DFT results

Calculations on a V_Zn-Mg_Zn pair in wurtzite ZnO (charge +1, spin 3/2, about Cs symmetry, nucleus: Zn with 4 O at 1.94 to 2.00 Å, 2.0 Å from the atom with the most spin, mean of 2 alike, the higher in isotropic coupling's size of 2 such) with PBEsol on HSE06 geometries (remark: the isotropic part lacks core polarization) yield an isotropic ⁶⁷Zn hyperfine coupling a of -5.60 MHz and an axial ⁶⁷Zn hyperfine coupling b (A∥ = a + 2b) of -0.58 MHz.